- zinc-blende Si0.5Ge0.5, substitutional Co on the Si site, an ordered alloy, charge 0, spin 1/2, about C3v symmetry, nucleus: Ge with 1 Co at 2.35 Å and 3 Si at 2.40 Å, 2.35 Å from the atom with the most spin: HSE06 (remark: may be spin-contaminated; the isotropic part lacks core polarization) isotropic ⁷³Ge hyperfine constant -28.5 MHz, ⁷³Ge axial hyperfine parameter b (defined by A∥ = a + 2b) -1.85 MHz
- freestanding ZrO2 membrane with (-111) faces and 6 cation layers, derived from the monoclinic P21/c polymorph, 2 H2O per face per 44 Å² cell, with 2 Gd substituting Zr and 1 O vacancy in the same cell, dopants in cation layer 2: LDA on r2SCAN+rVV10 geometries (remark: not checked against measurements) solution energy with chemical potentials set by bixbyite-type Gd2O3 and m-ZrO2 0.286 eV per Gd
- clean (-111) surface of HfO2 in the monoclinic phase, band of the skeletal bend at N bonded to two C, Hf and Si (mixed with the skeletal bend at Si bonded to two C, N and O; one mode per cell) at the reacting site after the step SiMe2(NMe2)2 → SiMe2(NMe2)* + NMe2*, 1.3 nm² supercell: r2SCAN+rVV10 (remark: the product may have lower forms) share of the assigned vibration in the band 38 %
- CH3OH(a) → CH2OH(a) + H(a) on Ru(0001) precovered with 1.3 2,3-dimethylbutadiene/nm², 1.59 nm² cell, dmbd: 2,3-dimethylbutadiene: r2SCAN+rVV10//rev-vdW-DF2 (remark: the same calculation in rev-vdW-DF2 missed its lab check on clean surfaces' barriers; the clean surface's cell may differ in width) change in transition-state energy from the clean surface, with both energies relative to the gas 0.18 eV